Simulation summary

- a-GaZnO (Ga:Zn = 1:5), Zn atom (bonded to 4 O; 3.46 Å from the defect) at an O vacancy (charge +2; the missing O was bonded to 1 Ga and 3 Zn; nearest metals Zn at 1.8 Å, Zn at 2.1 Å, Zn at 2.3 Å, Ga at 2.5 Å and Zn at 3.2 Å): r2SCAN (remark: not checked against measurements; a learned potential made the glass; without the cell's charged background, about 0.2 eV higher per unit of positive charge; with the core hole its sign may differ) Zn 1s binding energy shift in the initial-state approximation, relative to the Zn mean in the pristine film 0.02 eV, defect-induced initial-state shift in the Zn 1s binding energy of the same atom 0.04 eV
- amorphous In-Zn oxide (In:Zn = 1:5), Zn atom (bonded to 4 O; 3.34 Å from the defect) at an O vacancy holding two H (charge 0; as two H on metals; the missing O was bonded to 2 In and 2 Zn; nearest metals Zn at 2.1 Å, Zn at 2.1 Å, In at 2.2 Å, In at 2.8 Å and Zn at 3.2 Å): r2SCAN (remark: not checked against measurements; a learned potential made the glass; with the core hole its sign may differ) Zn 1s binding energy shift in the initial-state approximation, relative to the Zn mean in the pristine film -0.15 eV, defect-induced initial-state shift in the Zn 1s binding energy of the same atom -0.04 eV
- a-InZnO (In:Zn = 5:1), Zn atom (with a share of the trapped electrons; neighbours O at 1.94, 1.97 and 2.01 Å; nearest metal In at 2.88 Å; 4.53 Å from the defect) at interstitial H (charge -1; as a hydroxyl; nearest metals Zn at 2.5 Å, In at 2.7 Å, In at 2.9 Å, In at 2.9 Å and In at 3.1 Å): r2SCAN (remark: not checked against measurements; a learned potential made the glass; it may ionize in a larger cell; metals trap two of the electrons, and in HSE06 such forms are almost never as stable as charge +1; includes a lasting rearrangement of the glass; without the cell's charged background, about 0.2 eV higher per unit of positive charge; with the core hole its sign may differ) Zn 1s binding energy shift in the initial-state approximation, relative to the Zn mean in the pristine film 0.75 eV, defect-induced initial-state shift in the Zn 1s binding energy of the same atom 0.50 eV
- amorphous In-Ga-Zn oxide (In:Ga:Zn = 1:3:6), Zn atom (bonded to 3 O and 1 H; to 5 O without the defect; 1.67 Å from the defect) at an O vacancy holding one H (charge -1; as H on metal; the missing O was bonded to 1 Ga and 3 Zn; nearest metals Zn at 1.7 Å, Ga at 1.8 Å, Zn at 2.1 Å, Zn at 2.1 Å and Ga at 3.4 Å): r2SCAN (remark: not checked against measurements; a learned potential made the glass; it may ionize in a larger cell; metals trap two of the electrons, and in HSE06 such forms are almost never as stable as charge +1; without the cell's charged background, about 0.2 eV higher per unit of positive charge; with the core hole its sign may differ) Zn 1s binding energy shift in the initial-state approximation, relative to the Zn mean in the pristine film 0.15 eV, defect-induced initial-state shift in the Zn 1s binding energy of the same atom 0.55 eV
- amorphous indium gallium zinc oxide with an atomic ratio of In:Ga:Zn = 1:2:1, Zn atom (bonded to 4 O; 2.79 Å from the defect) at an O vacancy (charge 0; the missing O was bonded to 1 In and 2 Ga; nearest metals Ga at 1.6 Å, In at 1.9 Å, Ga at 2.4 Å, Zn at 2.8 Å and In at 3.6 Å): r2SCAN (remark: not checked against measurements; a learned potential made the glass; with the core hole its sign may differ) Zn 1s binding energy shift in the initial-state approximation, relative to the Zn mean in the pristine film -0.06 eV, defect-induced initial-state shift in the Zn 1s binding energy of the same atom 0.15 eV
- a-GaZnO (Ga:Zn = 1:1), Zn atom (bonded to 4 O; 3.82 Å from the defect) at an O vacancy with one H 2.2 Å away (charge -1; as H on metal; the missing O was bonded to 1 Ga and 3 Zn; the metals nearest to the vacant site are Zn at 1.5 Å, Zn at 1.9 Å, Zn at 2.1 Å, Ga at 2.3 Å and Ga at 3.4 Å): r2SCAN (remark: not checked against measurements; a learned potential made the glass; the structure isn't a minimum in HSE06; metals trap two of the electrons; without the cell's charged background, about 0.2 eV higher per unit of positive charge; with the core hole its sign may differ) Zn 1s binding energy shift in the initial-state approximation, relative to the Zn mean in the pristine film -0.40 eV, defect-induced initial-state shift in the Zn 1s binding energy of the same atom -0.29 eV
- amorphous indium gallium zinc oxide with an atomic ratio of In:Ga:Zn = 2:1:2, Zn atom (bonded to 4 O; 2.53 Å from the defect) at two interstitial H from a split H2 (charge 0; as one H on metal and a hydroxyl; the metals nearest to either H are In at 1.9 Å, Zn at 2.4 Å, Zn at 2.4 Å, Zn at 2.5 Å and Zn at 2.5 Å): r2SCAN (remark: not checked against measurements; a learned potential made the glass; with the core hole its sign may differ) Zn 1s binding energy shift in the initial-state approximation, relative to the Zn mean in the pristine film -0.03 eV, defect-induced initial-state shift in the Zn 1s binding energy of the same atom -0.04 eV
- a-GaZnO (Ga:Zn = 2:1), Zn atom (bonded to 4 O; 3.99 Å from the defect) at interstitial H (charge +1; as a hydroxyl; nearest metals Ga at 2.3 Å, Zn at 2.4 Å, Ga at 2.5 Å, Ga at 2.5 Å and Zn at 2.6 Å): r2SCAN (remark: not checked against measurements; a learned potential made the glass; without the cell's charged background, about 0.2 eV higher per unit of positive charge; with the core hole its sign may differ) Zn 1s binding energy shift in the initial-state approximation, relative to the Zn mean in the pristine film 0.50 eV, defect-induced initial-state shift in the Zn 1s binding energy of the same atom 0.07 eV
- amorphous In-Ga-Zn oxide (In:Ga:Zn = 3:1:2), Zn atom (bonded to 4 O; 3.82 Å from the defect) at an O vacancy with one H 2.8 Å away (charge -1; as H on metal; the missing O was bonded to 1 In, 1 Ga and 2 Zn; the metals nearest to the vacant site are Ga at 1.5 Å, In at 1.8 Å, Zn at 2.7 Å, Zn at 2.9 Å and Zn at 3.0 Å): r2SCAN (remark: not checked against measurements; a learned potential made the glass; it may ionize in a larger cell; metals trap two of the electrons, and in HSE06 such forms are almost never as stable as charge +1; without the cell's charged background, about 0.2 eV higher per unit of positive charge; with the core hole its sign may differ) Zn 1s binding energy shift in the initial-state approximation, relative to the Zn mean in the pristine film 0.40 eV, defect-induced initial-state shift in the Zn 1s binding energy of the same atom 0.10 eV
- a-InZnO (In:Zn = 1:2), Zn atom (bonded to 5 O; 3.80 Å from the defect) at an O vacancy (charge +2; the missing O was bonded to 2 In and 2 Zn; nearest metals In at 2.2 Å, Zn at 2.2 Å, In at 2.3 Å, Zn at 2.8 Å and Zn at 3.4 Å): r2SCAN (remark: not checked against measurements; a learned potential made the glass; without the cell's charged background, about 0.2 eV higher per unit of positive charge; with the core hole its sign may differ) Zn 1s binding energy shift in the initial-state approximation, relative to the Zn mean in the pristine film -0.13 eV, defect-induced initial-state shift in the Zn 1s binding energy of the same atom 0.10 eV
- a-GaZnO (Ga:Zn = 1:2), Zn atom (bonded to 4 O; 2.99 Å from the defect) at an O vacancy holding two H (charge 0; as two H on metals; the missing O was bonded to 1 Ga and 3 Zn; nearest metals Ga at 1.8 Å, Zn at 2.1 Å, Zn at 2.2 Å, Zn at 3.1 Å and Zn at 3.2 Å): r2SCAN (remark: not checked against measurements; a learned potential made the glass; includes a lasting rearrangement of the glass; with the core hole its sign may differ) Zn 1s binding energy shift in the initial-state approximation, relative to the Zn mean in the pristine film -0.26 eV, defect-induced initial-state shift in the Zn 1s binding energy of the same atom -0.19 eV
- amorphous In-Zn oxide (In:Zn = 1:1), Zn atom (neighbours O at 2.01, 2.01 and 2.04 Å; H at 1.68 Å; nearest metal Zn at 2.79 Å; 1.68 Å from the defect) at an O vacancy holding one H (charge +1; as H on metal; the missing O was bonded to 2 In and 2 Zn; nearest metals Zn at 1.9 Å, In at 2.1 Å, Zn at 2.6 Å, In at 3.0 Å and In at 3.6 Å): r2SCAN (remark: not checked against measurements; a learned potential made the glass; without the cell's charged background, about 0.2 eV higher per unit of positive charge; with the core hole its sign may differ) Zn 1s binding energy shift in the initial-state approximation, relative to the Zn mean in the pristine film 0.50 eV, defect-induced initial-state shift in the Zn 1s binding energy of the same atom 0.48 eV
- amorphous InGaZnO4, Zn atom (bonded to 4 O; 3.65 Å from the defect) at an O vacancy holding one H (charge -1; as H on metal; the missing O was bonded to 2 Ga and 1 Zn; nearest metals Ga at 1.5 Å, Ga at 1.5 Å, Zn at 2.0 Å, Zn at 3.8 Å and In at 3.8 Å): r2SCAN (remark: not checked against measurements; a learned potential made the glass; metals trap two of the electrons, and in HSE06 such forms are almost never as stable as charge +1; without the cell's charged background, about 0.2 eV higher per unit of positive charge; with the core hole its sign may differ) Zn 1s binding energy shift in the initial-state approximation, relative to the Zn mean in the pristine film -0.19 eV, defect-induced initial-state shift in the Zn 1s binding energy of the same atom -0.07 eV
- a-InZnO (In:Zn = 2:1), Zn atom (bonded to 4 O; to 5 O without the defect; 2.31 Å from the defect) at an O vacancy (charge +2; the missing O was bonded to 4 In and 1 Zn; nearest metals Zn at 2.3 Å, In at 2.4 Å, In at 2.4 Å, In at 2.5 Å and In at 2.8 Å): r2SCAN (remark: not checked against measurements; a learned potential made the glass; includes a lasting rearrangement of the glass; without the cell's charged background, about 0.2 eV higher per unit of positive charge; with the core hole its sign may differ) Zn 1s binding energy shift in the initial-state approximation, relative to the Zn mean in the pristine film -0.06 eV, defect-induced initial-state shift in the Zn 1s binding energy of the same atom -0.03 eV
- amorphous indium gallium zinc oxide with an atomic ratio of In:Ga:Zn = 3:2:1, Zn atom (bonded to 4 O; to 5 O without the defect; 2.44 Å from the defect) at an O vacancy (charge +2; the missing O was bonded to 1 In, 2 Ga and 1 Zn; nearest metals In at 2.3 Å, Zn at 2.4 Å, Ga at 2.6 Å, Ga at 2.7 Å and Ga at 3.1 Å): r2SCAN (remark: not checked against measurements; a learned potential made the glass; without the cell's charged background, about 0.2 eV higher per unit of positive charge; with the core hole its sign may differ) Zn 1s binding energy shift in the initial-state approximation, relative to the Zn mean in the pristine film 0.24 eV, defect-induced initial-state shift in the Zn 1s binding energy of the same atom 0.32 eV
- amorphous indium gallium zinc oxide with an atomic ratio of In:Ga:Zn = 1:3:2, Zn atom (bonded to 5 O; 3.17 Å from the defect) at an O vacancy (charge 0; the missing O was bonded to 1 In and 2 Ga; nearest metals Ga at 1.6 Å, Ga at 1.8 Å, In at 2.5 Å, Ga at 3.0 Å and Zn at 3.2 Å): r2SCAN (remark: not checked against measurements; a learned potential made the glass; with the core hole its sign may differ) Zn 1s binding energy shift in the initial-state approximation, relative to the Zn mean in the pristine film -0.11 eV, defect-induced initial-state shift in the Zn 1s binding energy of the same atom 0.12 eV
- amorphous Ga-Zn oxide (Ga:Zn = 5:1), Zn atom (bonded to 4 O; 3.70 Å from the defect) at interstitial H (charge -1; as a hydroxyl; nearest metals Ga at 2.3 Å, Ga at 2.6 Å, Ga at 2.7 Å, Zn at 3.0 Å and Ga at 3.2 Å): r2SCAN (remark: not checked against measurements; a learned potential made the glass; metals trap two of the electrons; includes a lasting rearrangement of the glass; without the cell's charged background, about 0.2 eV higher per unit of positive charge; with the core hole its sign may differ) Zn 1s binding energy shift in the initial-state approximation, relative to the Zn mean in the pristine film 0.37 eV, defect-induced initial-state shift in the Zn 1s binding energy of the same atom -0.12 eV
- amorphous indium gallium zinc oxide with an atomic ratio of In:Ga:Zn = 2:1:3, Zn atom (bonded to 4 O; 3.58 Å from the defect) at an O vacancy holding one H (charge +1; as H on metal; the missing O was bonded to 1 Ga and 3 Zn; nearest metals Zn at 1.8 Å, Zn at 2.0 Å, Zn at 2.3 Å, Ga at 2.9 Å and Zn at 3.4 Å): r2SCAN (remark: not checked against measurements; a learned potential made the glass; without the cell's charged background, about 0.2 eV higher per unit of positive charge; with the core hole its sign may differ) Zn 1s binding energy shift in the initial-state approximation, relative to the Zn mean in the pristine film 0.23 eV, defect-induced initial-state shift in the Zn 1s binding energy of the same atom -0.03 eV
- amorphous In-Ga-Zn oxide (In:Ga:Zn = 2:3:1), Zn atom (bonded to 4 O; 2.46 Å from the defect) at interstitial H (charge +1; as a hydroxyl; nearest metals Zn at 2.5 Å, Ga at 2.6 Å, In at 2.6 Å, In at 2.7 Å and In at 2.7 Å): r2SCAN (remark: not checked against measurements; a learned potential made the glass; without the cell's charged background, about 0.2 eV higher per unit of positive charge; with the core hole its sign may differ) Zn 1s binding energy shift in the initial-state approximation, relative to the Zn mean in the pristine film 0.35 eV, defect-induced initial-state shift in the Zn 1s binding energy of the same atom 0.14 eV
- amorphous In-Ga-Zn oxide (In:Ga:Zn = 5:1:6), Zn atom (bonded to 4 O; 2.83 Å from the defect) at an O vacancy (charge 0; the missing O was bonded to 1 In and 2 Zn; nearest metals In at 1.3 Å, Zn at 1.7 Å, Zn at 2.7 Å, Zn at 2.8 Å and Zn at 3.2 Å): r2SCAN (remark: not checked against measurements; a learned potential made the glass; includes a lasting rearrangement of the glass; with the core hole its sign may differ) Zn 1s binding energy shift in the initial-state approximation, relative to the Zn mean in the pristine film 0.02 eV, defect-induced initial-state shift in the Zn 1s binding energy of the same atom -0.25 eV